When rhombohedral In2TeSe (R3m, rhombohedral) is calculated with PET-OMAD-S+D3(BJ) (machine-learned potential), the C44 is 12.36 GPa.

When tetragonal Ba2ZrSnO6 (P4/mmm, tetragonal) (on the lattice of Pb2ZrSnO6) is calculated with SevenNet-l3i5 (machine-learned potential), the C44 is 89.59 GPa.